We ran r2SCAN+rVV10 on the band of the O-H stretch of weakly hydrogen-bonded OH bonded to Si (one mode per cell) at the reacting site before the step O-H* + O-Hf(NEtMe)3* → (O)2Hf(NEtMe)2* + HNEtMe (earlier: Hf(NEtMe)4 binds at O-H and loses NEtMe as HNEtMe) on amorphous SiO$_{2}$ surface model (OH coverage = 4.1 nm⁻²) (1.5 nm² cell) (remark: not checked against measurements; one small patch, and a learned potential made the glass) and found that its I$_{IR}$ per cell (E ⊥ surface) is 5.8 km/mol.

We ran rev-vdW-DF2 on the band of the N-C stretch of CH3 bonded to N (mixed with the N-C stretch of CH2 bonded to C and N; skeletal bend at Hf bonded to three N and O; the higher in wavenumber of 2 such; 2 modes per cell) at the reacting site after the step O-H* + Hf(NEtMe)4 → O-Hf(NEtMe)3* + HNEtMe on silicon (100)-(2×1) surface with one OH group and one hydrogen atom per dimer and the groups lined up on one side of the row (1.2 nm² cell) (remark: not checked against measurements; the product may have lower forms) and found that its I$_{IR}$ per cell (E ⊥ surface) is 35 km/mol.